First-principles data

Task: estimate the HISS result for Nb3Ru (Fm-3m) (external pressure of 15 GPa).
Answer: lowest q = 0 optical phonon frequency ν_opt (minus sign if imaginary) 228.8 cm-1

Task: estimate the DFT-r2SCAN result for CdSb2 (I4122) (+0.75% biaxial strain in the (110) plane).
Answer: lowest q = 0 optical phonon frequency ν_opt (minus sign if imaginary) 38.31 cm-1

Q: What does DFT-PBEsol give for MgAlGaO4 (Imma)?
A: The lowest q = 0 optical phonon frequency ν_opt (minus sign if imaginary) is 203.3 cm-1, the Tr(κL)/3 at room temperature is 36.80 W/(m K) and the isotropic average of the lattice thermal conductivity tensor at room temperature in the absence of isotopic disorder is 37.56 W/(m K).

Task: estimate the DFT-PBEsol result for BCl2KO3Zn2 (R32).
Answer: lowest q = 0 optical phonon frequency ν_opt (minus sign if imaginary) 44.09 cm-1

Task: estimate the MACE-MPA-0 (machine-learned potential) result for AgCu2SbTe4 (I-42m) (under biaxial strain of +1.5% in the (110) plane).
Answer: lowest q = 0 optical phonon frequency ν_opt (minus sign if imaginary) 40.48 cm-1

Task: estimate the DFT-PBEsol result for Br2Cl4HfNa2 (I4/m).
Answer: lowest q = 0 optical phonon frequency ν_opt (minus sign if imaginary) -47.70 cm-1, ε∞ (isotropic average) 3.126, directionally averaged long-wavelength refractive index 1.768 and optical anisotropy Δn (ne − no) 0.077

Q: What does HISS give for Li3VSe2Te2 (Cmm2)?
A: The lowest q = 0 optical phonon frequency ν_opt (minus sign if imaginary) is 36.66 cm-1.

Q: What does DFT-r2SCAN give for Rb4SeTe (R-3m) (-3.6% biaxial strain in the (11-20) plane)?
A: The lowest q = 0 optical phonon frequency ν_opt (minus sign if imaginary) is 31.94 cm-1, the ε∞ (isotropic average) is 3.195 and the directionally averaged long-wavelength refractive index is 1.788.

Q: What does N12 give for RbCdIrH6 (F-43m)?
A: The lowest q = 0 optical phonon frequency ν_opt (minus sign if imaginary) is -48.10 cm-1, the ε∞ (isotropic average) is 5.213, the directionally averaged long-wavelength refractive index is 2.283 and the optical anisotropy Δn (ne − no) is 0.000.

Task: estimate the DFT-HSE06 result for Fe5Hf (F-43m) (external pressure of 5 GPa).
Answer: lowest q = 0 optical phonon frequency ν_opt (minus sign if imaginary) 164.0 cm-1

Task: estimate the MACE-MPA-0 (machine-learned potential) result for GaO6V3 (R3) (lattice fixed to that of ScV3O6).
Answer: lowest q = 0 optical phonon frequency ν_opt (minus sign if imaginary) 108.7 cm-1

Task: estimate the DFT-PBEsol result for Hg3Mg3Se5Te (P3m1).
Answer: lowest q = 0 optical phonon frequency ν_opt (minus sign if imaginary) 16.07 cm-1

Q: What does DFT-HSE06 give for CdPb4S3Se2 (I4mm) (+2.25% (110) biaxial strain, out-of-plane dimension fixed)?
A: The lowest q = 0 optical phonon frequency ν_opt (minus sign if imaginary) is -73.21 cm-1.

Q: What does GAM give for TiRh2Ni (P4/mmm)?
A: The lowest q = 0 optical phonon frequency ν_opt (minus sign if imaginary) is 182.8 cm-1.

Q: What does rVV10 give for Cl4OOsTl (C2/m)?
A: The lowest q = 0 optical phonon frequency ν_opt (minus sign if imaginary) is 40.21 cm-1.

Task: estimate the PET-OMAD-S (machine-learned potential) result for RbAlPH (P63mc) (-1.5% biaxial strain in the (0001) plane).
Answer: lowest q = 0 optical phonon frequency ν_opt (minus sign if imaginary) 62.72 cm-1

Task: estimate the DFT (LDA) result for F6GaV (R-3) (remark: doubtful: it relaxed to a cell whose proportions differ from the given one's by over 8%).
Answer: lowest q = 0 optical phonon frequency ν_opt (minus sign if imaginary) 167.7 cm-1

Q: What does DFT-PBEsol give for AlO4P (P21)?
A: The lowest q = 0 optical phonon frequency ν_opt (minus sign if imaginary) is 27.99 cm-1.

Q: What does rVV10 give for S5SeZr3 (R3)?
A: The lowest q = 0 optical phonon frequency ν_opt (minus sign if imaginary) is 59.37 cm-1.

Q: What does HISS give for GeS2 (I-42d) (under biaxial strain of +1.5% in the (001) plane)?
A: The lowest q = 0 optical phonon frequency ν_opt (minus sign if imaginary) is 101.7 cm-1.

Q: What does PET-OMat-S (machine-learned potential) give for Ga3Ir4Zn (P4/mmm)?
A: The lowest q = 0 optical phonon frequency ν_opt (minus sign if imaginary) is 52.70 cm-1.

Task: estimate the DFT-PBEsol result for Cu4S6SiSn (Cm) (under biaxial strain of -1.2% in the (001) plane).
Answer: lowest q = 0 optical phonon frequency ν_opt (minus sign if imaginary) 61.16 cm-1

Q: What does PET-OMAD-S (machine-learned potential) give for HfNi5 (Cmmm) (+3% (100) biaxial strain, out-of-plane dimension fixed)?
A: The lowest q = 0 optical phonon frequency ν_opt (minus sign if imaginary) is 119.3 cm-1.

Q: What does DFT-r2SCAN give for CaMgS2 (Cmcm)?
A: The lowest q = 0 optical phonon frequency ν_opt (minus sign if imaginary) is -36.52 cm-1.

Q: What does DFT-HSE06 give for Cd2Cs4SiSn (Amm2)?
A: The lowest q = 0 optical phonon frequency ν_opt (minus sign if imaginary) is 29.24 cm-1.

Q: What does DFT-PBEsol give for Hg4Mg3S5Se2 (R3m)?
A: The lowest q = 0 optical phonon frequency ν_opt (minus sign if imaginary) is 16.95 cm-1, the Tr(κL)/3 at room temperature is 2.083 W/(m K), the κL perpendicular to c at room temperature is 2.636 W/(m K) and the isotropic average of the lattice thermal conductivity tensor at room temperature in the absence of isotopic disorder is 2.119 W/(m K).

Q: What does DFT-PBEsol give for AlN2Sc (C2/m) (under biaxial strain of +1.5% in the (100) plane)?
A: The lowest q = 0 optical phonon frequency ν_opt (minus sign if imaginary) is 178.5 cm-1, the ε∞ (isotropic average) is 8.274 and the directionally averaged long-wavelength refractive index is 2.877.

Q: What does DFT-r2SCAN give for Heusler Co2MnSb?
A: The lowest q = 0 optical phonon frequency ν_opt (minus sign if imaginary) is 198.1 cm-1.

Task: estimate the SevenNet-l3i5+D3(BJ) (machine-learned potential) result for TeSe2 (C2) (+1.6% uniaxial strain along [010]) (remark: doubtful: it relaxed to a cell whose proportions differ from the given one's by over 8%).
Answer: lowest q = 0 optical phonon frequency ν_opt (minus sign if imaginary) 56.38 cm-1

Q: What does DFT (LDA) give for rhombohedral Bi2Se3 (R-3m)?
A: The lowest q = 0 optical phonon frequency ν_opt (minus sign if imaginary) is 46.07 cm-1.

Q: What does PET-OMAD-S (machine-learned potential) give for Ga3InZn (Cm)?
A: The lowest q = 0 optical phonon frequency ν_opt (minus sign if imaginary) is 39.82 cm-1.

Task: estimate the DFT-PBEsol result for AlPt3 (Pm-3m) (-1.5% uniaxial strain parallel to [111]).
Answer: lowest q = 0 optical phonon frequency ν_opt (minus sign if imaginary) 100.8 cm-1